DFT results

Crystal	Space group	Theory	Remark	Maximum local spin moment [Bohr magnetons]
Na2MnO2	C2/c	r2SCAN	-	4.370
NaBa<sub>3</sub>Ru<sub>2</sub>O<sub>9</sub>	P6<sub>3</sub>/mmc, #194	r2SCAN	not the ground state	1.214